When the Cl_O–Ga_Al complex in α-Al₂O₃ (charge +2, spin 1/2, about C1 symmetry, nucleus: Al with 5 O at 1.77 to 2.04 Å and 1 Cl at 2.27 Å, 2.01 Å from the atom with the most spin) is calculated with r²SCAN on HSE06 geometries (remark: the isotropic part lacks core polarization), the a_iso(²⁷Al) is -9.08 MHz and the ²⁷Al anisotropic hyperfine constant b (A∥ = a + 2b) is 0.63 MHz. We ran r²SCAN on HSE06 geometries on Sb on N's site in wurtzite AlN (P63mc) (charge +1, spin 1/2, about C3v symmetry, nucleus: Al with 4 N at 1.87 to 2.12 Å, 1 Sb at 2.55 Å and 3 Al at 2.61 Å, 2.55 Å from the atom with the most spin) (remark: the isotropic part lacks core polarization) and found that its a_iso(²⁷Al) is -25.6 MHz and its ²⁷Al anisotropic hyperfine constant b (A∥ = a + 2b) is 8.23 MHz.